Calculations on BaNiPb2 [Cmcm, #63] with HISS yield an electronic DOS in a window of about ±0.2 eV centered on the Fermi energy of 0.470 states/eV per atom.
Calculations on AuGaS2 [P42/m] with hybrid DFT (HSE06) yield a compression modulus of 9 GPa.